| compound | space group | system | theory | ΔH_f [eV per atom] |
|---|---|---|---|---|
| Al9Ac2Ba4 | R-3m | - | DFT (r2SCAN) | -0.33 |
| CaSnB2O5 | P1 | no spin | DFT (r2SCAN) | -2.40 |
| full-Heusler PbPd2Sc | - | - | r2SCAN+rVV10 | -0.71 |
| Cu3Au-type PbPt3 | - | - | DFT (r2SCAN) | -0.12 |